Calculated properties

Q: What does DFT (PBE) give for Fe on the Si site (FeSi) (site 1 of 2) in HfSiO₄ (space group P2₁, monoclinic) (1 in every 4 substituted) (remark: doubtful: it includes the strain energy of another functional's geometry)?
A: The substitution energy is 5.57 eV.